HSE06 hybrid DFT predicts that SnGe4 in R3m (-1.6% uniaxial strain along [0001]) has a D(E) averaged from about 0.2 eV below to about 0.2 eV above E$_{F}$ of 0.024 states/eV per atom, an energy relative to the unstrained structure of 2.706 meV/atom and a uniaxial normal stress (compression negative) of -2.155 GPa. DFT (PBEsol) predicts that HfTa$_{3}$CN$_{3}$ in Amm2 has an enthalpy of formation of -1.19 eV per atom.